{"compound": "MgAg2GeSe4", "space_group": "No. 82", "system": "+1.6% uniaxial strain parallel to [100]", "method": "vdW-DF3-opt1", "strain energy E_s [meV atom⁻¹]": 0.404, "uniaxial stress (+ tensile, − compressive) [GPa]": 0.386}
{"compound": "GaN", "space_group": "No. 36", "method": "PBEsol", "Hill-averaged shear modulus G_H [GPa]": 108.0, "modulus of elasticity (Hill average) [GPa]": 271.9, "elastic stiffness c11 [GPa]": 345.3, "elastic stiffness c12 [GPa]": 127.5, "elastic stiffness c13 [GPa]": 91.40, "elastic stiffness c33 [GPa]": 384.4, "experiment": "GaN (P63mc): shear modulus 118 GPa; GaN (wurtzite, P63mc): Young's modulus 287 GPa"}